First-principles data

| compound | case | theory | remark | result |
|---|---|---|---|---|
| unsupported (-111) nanosheet comprising 5 cationic layers of m-ZrO2 (P21/c) | each face with 1 extra O in peroxide form per 44 Å² surface cell | r2SCAN+rVV10 | not checked against measurements | cation-plane spacing d(1–2), numbered from the outermost plane, mean of top and bottom 3.188 Å; cation-plane spacing d(2–3), numbered from the outermost plane, mean of top and bottom 3.168 Å |
| unsupported (110) nanosheet comprising 8 cationic layers of m-HfO2 (P21/c) | 1 substitutional (NH)_O per 38 Å² of each surface | r2SCAN+rVV10 | not checked against measurements | cation-plane spacing d(1–2), numbered from the outermost plane, mean of top and bottom 1.278 Å; cation-plane spacing d(2–3), numbered from the outermost plane, mean of top and bottom 2.239 Å; cation-plane spacing d(3–4), numbered from the outermost plane, mean of top and bottom 1.435 Å; cation-plane spacing d(4–5), numbered from the outermost plane, mean of top and bottom 2.156 Å |
| a free-standing (110) film of 3 cation layers cut from tetragonal (P42/nmc) Hf0.5Zr0.5O2 | indexed on a 3.6 × 3.6 × 5.2 Å cell, Hf and Zr in alternate planes, bare | r2SCAN+rVV10 | not checked against measurements; the film left that phase as it relaxed, and what it became depends on the search | cation-plane spacing d(1–2), numbered from the outermost plane, mean of top and bottom 2.717 Å |